Q: What does r2SCAN give for CaNiGa (space group Pnma)?
A: The reflectivity (450 nm) is 48 %, the reflectivity (550 nm) is 52 %, the reflectivity (633 nm) is 55 % and the reflectivity (650 nm) is 58 %.